{"compound": "GeLaSn", "space_group": "I-4m2, tetragonal", "method": "DFT (PBE)", "unit cell dimension a [angstrom]": 4.335, "c [angstrom]": 17.76, "density [g/cc]": 6.573, "mean nearest-neighbour distance [angstrom]": 2.885, "minimum interatomic distance [angstrom]": 2.561}
{"compound": "CTaV", "space_group": "P3m1, trigonal", "system": "substitutional chlorine on the carbon site, 1 out of 9", "method": "DFT (PBE)", "unit cell dimension a [angstrom]": 3.060, "c [angstrom]": 4.747, "average of the 6 shortest interatomic distances from the doping site [angstrom]": 2.302, "relative change in volume per atom [%]": 2.636}
{"compound": "ordered Si0.5Ge0.5", "space_group": "Cm, monoclinic", "system": "substitutional bismuth on the germanium site (site 3 of 6), 1 out of 18", "method": "DFT (PBEsol)", "unit cell dimension a [angstrom]": 9.591, "b-axis lattice constant [angstrom]": 3.950, "c [angstrom]": 15.32, "average of the 4 shortest interatomic distances from the doping site [angstrom]": 2.697, "relative change in volume per atom [%]": 2.051}
{"compound": "FeLiO3Sr", "space_group": "P2/m, monoclinic", "system": "substitutional fluorine on the oxygen site (site 4 of 4), x_F = 16.7%", "method": "DFT (PBEsol)", "unit cell dimension a [angstrom]": 5.953, "b-axis lattice constant [angstrom]": 3.486, "c [angstrom]": 7.745, "average of the 2 shortest interatomic distances from the doping site [angstrom]": 1.992, "relative change in volume per atom [%]": -0.147}
{"compound": "BiC2V", "space_group": "P63mc, hexagonal", "method": "PBE+D3(BJ)", "unit cell dimension a [angstrom]": 3.348, "c [angstrom]": 13.62, "density [g/cc]": 7.131, "mean nearest-neighbour distance [angstrom]": 2.018, "average spacing between neighboring layers [angstrom]": 6.811}
{"compound": "TaW3GeSi7", "space_group": "Cm", "system": "Ti substituting for W (site 1 of 3), 16.7% Ti", "method": "r2SCAN meta-GGA", "unit cell dimension a [angstrom]": 8.598, "b-axis lattice constant [angstrom]": 3.244, "c [angstrom]": 12.56, "average of the 10 shortest interatomic distances from the doping site [angstrom]": 2.634, "relative change in volume per atom [%]": 0.503}
{"compound": "Pb3SSe2", "space_group": "Immm", "method": "DFT (PBE)", "unit cell dimension a [angstrom]": 4.344, "b-axis lattice constant [angstrom]": 6.156, "c [angstrom]": 13.04}
{"compound": "tetragonal InLiO2", "system": "substitutional manganese on the lithium site, 1 out of 8", "method": "r2SCAN meta-GGA", "unit cell dimension a [angstrom]": 4.393, "c [angstrom]": 9.239, "average of the 4 shortest interatomic distances from the doping site [angstrom]": 2.187, "relative change in volume per atom [%]": 2.322}